Computed values

R-phase BiFeO₃
functional: PBE
computed electronic band gap: 1.1 eV

trigonal WMoSeTe₃ [P3m1], external pressure of 1 GPa
functional: HSE06@PBE
computed electronic band gap: 1.0 eV